interfacial Ni in the Mo(110)/Al$_{2}$O$_{3}$(0001) coincidence interface (alpha polymorph of Al$_{2}$O$_{3}$, Al-terminated) (most energetically favourable site, 1 impurity atom per 0.77 nm², cell matching 11:4, misorientation 7.1°, strain on Al$_{2}$O$_{3}$ 2.4%/-3.9%) was studied in r2SCAN meta-GGA (remark: an idealized interface, with no sites tried inside the Al2O3), where its solute-to-nearest-O distance for the Ni solute equals 1.99 Å, its solute-to-nearest-Mo distance for the Ni solute equals 2.37 Å, its solute-to-nearest-Al distance for the Ni solute equals 2.37 Å, its net Bader charge of the Ni solute equals -0.67 e and its Voronoi cell volume of the Ni solute equals 13.6 Å³.